We ran r2SCAN+rVV10 on Na$_{2}$InSn (#187) and found that its width of the hyperbolic energy window is 0.05 eV, its chroma √(a*² + b*²) is 9, its lightness index L* is 75, its a* is -1, its color coordinate b* is -9 and its smallest eigenvalue of the plasma frequency tensor is 1.53 eV.
When Pd$_{2}$PtGa$_{6}$ (#164) is calculated with r2SCAN, the width of the hyperbolic energy window is 0.00 eV, the chroma √(a*² + b*²) is 23, the lightness index L* is 86, the a* is 3, the color coordinate b* is 22 and the smallest eigenvalue of the plasma frequency tensor is 7.77 eV.
When BaY$_{2}$Bi$_{4}$Te$_{2}$ (#99) is calculated with r2SCAN, the width of the hyperbolic energy window is 1.41 eV, the chroma √(a*² + b*²) is 9, the lightness index L* is 73, the a* is 5, the color coordinate b* is 8 and the smallest eigenvalue of the plasma frequency tensor is 1.14 eV.
When ScNbC$_{2}$ (#166) is calculated with r2SCAN, the width of the hyperbolic energy window is 0.00 eV, the chroma √(a*² + b*²) is 7, the lightness index L* is 74, the a* is 0.00, the color coordinate b* is 7 and the smallest eigenvalue of the plasma frequency tensor is 3.33 eV.
We ran r2SCAN on ordered Sr$_{0.5}$Ca$_{0.5}$Cu$_{2}$Si$_{2}$ (#123) and found that its width of the hyperbolic energy window is 0.00 eV, its chroma √(a*² + b*²) is 2, its lightness index L* is 67, its a* is 1, its color coordinate b* is -2 and its smallest eigenvalue of the plasma frequency tensor is 5.41 eV.
When LiAu$_{2}$In (#225) is calculated with r2SCAN, the width of the hyperbolic energy window is 0.00 eV, the chroma √(a*² + b*²) is 6, the lightness index L* is 88, the a* is 1, the color coordinate b* is -6 and the smallest eigenvalue of the plasma frequency tensor is 8.16 eV.
We ran r2SCAN+rVV10 on YSbTe (P4/nmm) and found that its width of the hyperbolic energy window is 0.72 eV, its chroma √(a*² + b*²) is 10, its lightness index L* is 64, its a* is 5, its color coordinate b* is -9 and its smallest eigenvalue of the plasma frequency tensor is 0.80 eV.
We ran r2SCAN on SrTl$_{2}$ (#194) and found that its width of the hyperbolic energy window is 0.00 eV, its chroma √(a*² + b*²) is 7, its lightness index L* is 86, its a* is -2, its color coordinate b* is 6 and its smallest eigenvalue of the plasma frequency tensor is 2.49 eV.
When L21 Rh$_{2}$HfAl is calculated with r2SCAN, the width of the hyperbolic energy window is 0.00 eV, the chroma √(a*² + b*²) is 12, the lightness index L* is 70, the a* is 8, the color coordinate b* is 9 and the smallest eigenvalue of the plasma frequency tensor is 4.67 eV.
When SrPd2Al2 (I4/mmm) is calculated with r2SCAN, the width of the hyperbolic energy window is 0.00 eV, the chroma √(a*² + b*²) is 14, the lightness index L* is 91, the a* is -3, the color coordinate b* is 14 and the smallest eigenvalue of the plasma frequency tensor is 3.85 eV.
When NiPdAs (#189) is calculated with r2SCAN, the width of the hyperbolic energy window is 0.00 eV, the chroma √(a*² + b*²) is 2, the lightness index L* is 77, the a* is 1, the color coordinate b* is 2 and the smallest eigenvalue of the plasma frequency tensor is 3.94 eV.
When Sr$_{2}$Pd$_{2}$Al (#43) is calculated with r2SCAN, the width of the hyperbolic energy window is 0.00 eV, the chroma √(a*² + b*²) is 14, the lightness index L* is 81, the a* is -1, the color coordinate b* is 14 and the smallest eigenvalue of the plasma frequency tensor is 1.95 eV.
When LiMgHgIn (#216) is calculated with r2SCAN, the width of the hyperbolic energy window is 0.00 eV, the chroma √(a*² + b*²) is 4, the lightness index L* is 89, the a* is -4, the color coordinate b* is -2 and the smallest eigenvalue of the plasma frequency tensor is 5.45 eV.
We ran r2SCAN on HfRuP (#62) and found that its width of the hyperbolic energy window is 0.00 eV, its chroma √(a*² + b*²) is 4, its lightness index L* is 77, its a* is 3, its color coordinate b* is 2 and its smallest eigenvalue of the plasma frequency tensor is 2.59 eV.
When BaGe$_{6}$ (#63) is calculated with r2SCAN, the width of the hyperbolic energy window is 0.57 eV, the chroma √(a*² + b*²) is 4, the lightness index L* is 78, the a* is -1, the color coordinate b* is -4 and the smallest eigenvalue of the plasma frequency tensor is 1.74 eV.
When Rh$_{6}$CdAs$_{4}$ (#187) is calculated with r2SCAN, the width of the hyperbolic energy window is 0.00 eV, the chroma √(a*² + b*²) is 4, the lightness index L* is 74, the a* is 2, the color coordinate b* is -3 and the smallest eigenvalue of the plasma frequency tensor is 2.32 eV.
We ran r2SCAN+rVV10 on KNb$_{2}$S$_{4}$ (#187) and found that its width of the hyperbolic energy window is 0.43 eV, its chroma √(a*² + b*²) is 7, its lightness index L* is 61, its a* is 0.00, its color coordinate b* is -7 and its flat-surface solar absorptance is 72 %.
We ran r2SCAN on TaWSi$_{4}$ (#123) and found that its width of the hyperbolic energy window is 0.00 eV, its chroma √(a*² + b*²) is 4, its lightness index L* is 75, its a* is -4, its color coordinate b* is -2 and its smallest eigenvalue of the plasma frequency tensor is 2.46 eV.
We ran r2SCAN on Mg$_{3}$Pt$_{3}$Ge$_{2}$Sb (#119) and found that its width of the hyperbolic energy window is 0.00 eV, its chroma √(a*² + b*²) is 51, its lightness index L* is 86, its a* is -4, its color coordinate b* is 51 and its smallest eigenvalue of the plasma frequency tensor is 5.29 eV.
We ran r2SCAN on MgAuIn (#131) and found that its width of the hyperbolic energy window is 0.00 eV, its chroma √(a*² + b*²) is 10, its lightness index L* is 89, its a* is -5, its color coordinate b* is 9 and its smallest eigenvalue of the plasma frequency tensor is 7.05 eV.
When Nb$_{2}$GaC MAX phase (#194) is calculated with r2SCAN, the width of the hyperbolic energy window is 0.00 eV, the chroma √(a*² + b*²) is 1, the lightness index L* is 75, the a* is -1, the color coordinate b* is -1 and the smallest eigenvalue of the plasma frequency tensor is 2.99 eV.
We ran r2SCAN on YCuSi (#194) and found that its width of the hyperbolic energy window is 0.17 eV, its chroma √(a*² + b*²) is 24, its lightness index L* is 74, its a* is 9, its color coordinate b* is 22 and its smallest eigenvalue of the plasma frequency tensor is 2.14 eV.
We ran r2SCAN on Li2Mg2HgCd5 (Amm2) and found that its width of the hyperbolic energy window is 0.00 eV, its chroma √(a*² + b*²) is 1, its lightness index L* is 91, its a* is 0.00, its color coordinate b* is 0.00 and its smallest eigenvalue of the plasma frequency tensor is 5.85 eV.
When MgPdCd (Pnma) is calculated with r2SCAN, the width of the hyperbolic energy window is 0.00 eV, the chroma √(a*² + b*²) is 18, the lightness index L* is 87, the a* is -1, the color coordinate b* is 18 and the smallest eigenvalue of the plasma frequency tensor is 4.72 eV.
When Th$_{4}$SbTe$_{3}$ (#229) is calculated with r2SCAN, the width of the hyperbolic energy window is 0.00 eV, the chroma √(a*² + b*²) is 0.00, the lightness index L* is 69, the a* is 0.00, the color coordinate b* is 0.00 and the smallest eigenvalue of the plasma frequency tensor is 4.19 eV.
When In5Sn3Ta4S8 (P3m1) is calculated with r2SCAN+rVV10, the width of the hyperbolic energy window is 0.24 eV, the chroma √(a*² + b*²) is 10, the lightness index L* is 81, the a* is 4, the color coordinate b* is 9 and the flat-surface solar absorptance is 35 %.
When TiMoRe (#164) is calculated with r2SCAN, the width of the hyperbolic energy window is 0.00 eV, the chroma √(a*² + b*²) is 2, the lightness index L* is 80, the a* is 0.00, the color coordinate b* is 2 and the smallest eigenvalue of the plasma frequency tensor is 5.71 eV.
We ran r2SCAN+rVV10 on BaHgPb (#194) and found that its width of the hyperbolic energy window is 0.00 eV, its chroma √(a*² + b*²) is 7, its lightness index L* is 76, its a* is 5, its color coordinate b* is 4 and its flat-surface solar absorptance is 46 %.
When SrNiCd$_{2}$ (#63) is calculated with r2SCAN, the width of the hyperbolic energy window is 0.00 eV, the chroma √(a*² + b*²) is 7, the lightness index L* is 82, the a* is 0.00, the color coordinate b* is 7 and the smallest eigenvalue of the plasma frequency tensor is 2.99 eV.
When Li2ZnAl (Fm-3m) is calculated with r2SCAN, the width of the hyperbolic energy window is 0.00 eV, the chroma √(a*² + b*²) is 9, the lightness index L* is 88, the a* is -4, the color coordinate b* is -8 and the smallest eigenvalue of the plasma frequency tensor is 8.35 eV.
When Pt$_{2}$ZnGe$_{2}$ (#164) is calculated with r2SCAN, the width of the hyperbolic energy window is 0.00 eV, the chroma √(a*² + b*²) is 4, the lightness index L* is 82, the a* is -3, the color coordinate b* is 2 and the smallest eigenvalue of the plasma frequency tensor is 5.26 eV.
When Li$_{2}$AgSn$_{2}$ (#141) is calculated with r2SCAN, the width of the hyperbolic energy window is 0.00 eV, the chroma √(a*² + b*²) is 14, the lightness index L* is 65, the a* is 8, the color coordinate b* is -11 and the smallest eigenvalue of the plasma frequency tensor is 3.85 eV.